{"formula": "ScTaO4", "sg": "C2/c", "case": "-1.2% biaxial strain in the (001) plane", "xc": "HSE06", "atomic volume [A^3/atom]": 10.9}
{"formula": "Cu₄LaCa", "sg": "Imm2", "xc": "HSE06", "atomic volume [A^3/atom]": 20.0}
{"formula": "SrCaN12", "sg": "F222", "xc": "SevenNet-l3i5 (machine-learned potential)", "atomic volume [A^3/atom]": 14.6}
{"formula": "B₄PBiSb₂", "sg": "R3m", "xc": "r2SCAN0", "atomic volume [A^3/atom]": 16.7}